Simulation summary

Within r²SCAN+rVV10, NbIr (100) on a BiOF (001) substrate (remark: this method failed a lab check: work of separation) is found to have a work of separation of 2.37 J m⁻².
TaN (10-10) (P-6m2) on a CuInTe2 (001) substrate was studied in r²SCAN+rVV10 (remark: this method failed a lab check: work of separation), where its work of separation equals 0.45 J m⁻².